Mg2Zn3Se4Te (space group R3m), -3.6% uniaxial strain along [1-100], other dimensions held by PBEsol => total energy per atom referenced to zero strain 8.801 meV atom⁻¹, uniaxial stress (+ tensile, − compressive) -3.152 GPa
2H-tin disulfide (space group #164), +1.6% uniaxial strain along [11-20], other dimensions held by r2SCAN+D3(BJ) => total energy per atom referenced to zero strain 2.291 meV atom⁻¹, uniaxial stress (+ tensile, − compressive) 2.045 GPa
W-Hg compound W<sub>8</sub>Hg (space group #139) by PET-MAD-S 1.6 (machine-learned potential) (remark: without LO-TO splitting) => ω<sub>max</sub>(Γ) 216 cm-1
Co-Al compound Co<sub>2</sub>Al<sub>3</sub> (space group #164) by PBEsol => formation energy per atom -0.45 eV per atom
Mg5In (space group P-62m) by r2SCAN => phonon-limited in-plane resistivity ρ<sub>ab</sub> at 300 K 7.813 μΩ-cm, phonon resistivity ρ<sub>ph</sub> parallel to c at T = 300 K 8.674 μΩ-cm, electron-phonon coupling parameter 0.385, electron mean free path (EMFP) at 300 K 13.45 nm
Nb-Cr-Co compound NbCrCo (space group #74), at 3 GPa by r2SCAN => unit-cell parameter a 4.648 Å, b-axis length 4.897 Å, c-axis lattice parameter 6.789 Å, ρ<sub>calc</sub> 8.763 g/cc, mean distance to the closest neighbouring atom 2.491 Å, shortest Cr nearest-neighbour distance 2.324 Å
Mn-Co-Pd compound MnCo<sub>2</sub>Pd (space group #99), at 9 GPa by r2SCAN => density of states within about 0.2 eV of the Fermi energy 0.567 states/eV per atom, mean Fermi speed 3.614 10⁵ m/s, near-E<sub>F</sub> spin polarization -51.53 %, maximum spin magnetic moment on a single atom 3.723 Bohr magnetons
K2H2S (space group C2/c) by PBEsol (remark: without LO-TO splitting) => ω<sub>max</sub>(Γ) 3951 cm-1
LaAlWO<sub>6</sub> (lanthanum aluminum tungsten oxide) (space group #149) by HSE06 => computed E<sub>g</sub>^dir 4.596 eV
Mn-Ru-Al compound MnRu<sub>2</sub>Al (space group #166) by MS2 => density of states within about 0.4 eV of the Fermi energy 0.350 states/eV per atom, maximum spin magnetic moment on a single atom 2.232 Bohr magnetons
In5GaAs4Sb2 (space group C222) by HSE06 => mean atomic volume 29.5 Å³ per atom
LuOsSi<sub>3</sub> (lutetium osmium silicide) (space group #107), on the lattice of LaOsSi3 by r2SCAN => density of states within about 0.2 eV of the Fermi energy 0.353 states/eV per atom
Ba1 Br2 Hg1 O2 Pb1 (space group #8) by r2SCAN => unit-cell parameter a 12.02 Å, b-axis length 4.154 Å, c-axis lattice parameter 8.375 Å, ρ<sub>calc</sub> 6.918 g/cc, mean distance to the closest neighbouring atom 2.509 Å, interaxial angle β in the conventional cell 122.2 °
SrCdWMoO8 (space group I-4) by LDA => electron band mass 0.91 mₑ
H1 Li1 O3 Sc2 (space group #71) by PBEsol => computed E<sub>g</sub> 1.53 eV
KAgAsCl6 (space group C2) by LDA => computed E<sub>g</sub> 0.00 eV
Ir<sub>3</sub>Ga<sub>2</sub>B (iridium gallium boride) (space group #25) by HSE06 => formation energy per atom -0.48 eV per atom
Cd1 Pb2 S1 Se1 Te1 (space group #8) by r2SCAN => hole effective mass (harmonic mean over directions) 0.474 mₑ, max. Γ phonon freq. (computed cell) 205.5 cm-1, ΔH<sub>mix</sub> relative to Pb<sub>2</sub>CdSe<sub>2</sub>Te (P3m1) and Pb<sub>2</sub>CdS<sub>2</sub>Te (P3m1) 3.550 meV atom⁻¹
Mg-Pt-Pd compound MgPtPd<sub>2</sub> (space group #123) by r2SCAN => wavenumber of the lowest-lying optical phonon at the Brillouin zone centre (negative if imaginary) 123.7 cm-1
Ti-Sn compound Ti<sub>3</sub>Sn (space group #123) by r2SCAN => in-plane ρ<sub>0</sub> × λ (⊥ c) 16.77 10⁻¹⁶ Ω m², ρλ product along [001] 16.44 10⁻¹⁶ Ω m²
wurtzite cadmium selenide (space group #186), +2% biaxial strain in the (10-10) plane by HSE06 => computed E<sub>g</sub> 1.37 eV; vs experiment: unstrained CdSe (P63mc): band gap 1.75 eV (298 K)
wurtzite H<sub>4</sub>NF, at 3 GPa by HSE06 => computed E<sub>g</sub>^dir 8.434 eV
Ba4 Ge1 O12 Si3 (space group #1) by rigid-ion Morse (force field) => mean atomic volume 16.8 Å³ per atom
La-Zr compound LaZr<sub>3</sub> (space group #187) by PET-OMat-S (machine-learned potential) => formation energy per atom 0.12 eV per atom
LuMoO4F (space group P-1) by PBEsol => G<sub>Hill</sub> 26.42 GPa, E<sub>Hill</sub> 70.34 GPa, Poisson's ratio (Voigt–Reuss–Hill average) 0.331, longitudinal sound velocity v<sub>l</sub> (polycrystalline) 4.422 km s⁻¹, aggregate shear-wave velocity V<sub>S</sub> 2.220 km s⁻¹
AgCdI<sub>3</sub> (silver cadmium iodide) (space group #12) by PBEsol (remark: doubtful) => hole effective mass (harmonic mean over directions) 1.279 mₑ
Ca1 La1 N1 O1 (space group #160) by r2SCAN => formation energy per atom -2.31 eV per atom
β-lead(II) oxide (space group #57), +1% biaxial strain in the (100) plane by LDA (remark: without LO-TO splitting) => ω<sub>max</sub>(Γ) 425 cm-1
YCu2In (space group Fm-3m), on the lattice of HfCu2In by r2SCAN => density of states within about 0.2 eV of the Fermi energy 0.286 states/eV per atom, mean Fermi speed 7.303 10⁵ m/s, intraband plasma frequency ω<sub>p</sub> (isotropic average) 5.131 eV, direction-averaged ρλ 14.23 10⁻¹⁶ Ω m²
Pt2Cl5F3 (space group Cm) by r2SCAN (remark: without LO-TO splitting) => ω<sub>max</sub>(Γ) 639 cm-1
cesium lead bromide (CsPbBr<sub>3</sub>) (space group #167), -3% biaxial strain in the (0001) plane by MACE-MPA-0+D3(BJ) (machine-learned potential) => total energy per atom referenced to zero strain 6.959 meV atom⁻¹, average in-plane stress (tensile positive) -0.863 GPa
Mo-Cd compound MoCd<sub>4</sub> (space group #229), on the lattice of MoIn4 by PBEsol+DMFT => largest long-lived d-shell local moment in the paramagnetic state 2.011 Bohr magnetons, largest unscreened (instantaneous) d-shell local moment 2.503 Bohr magnetons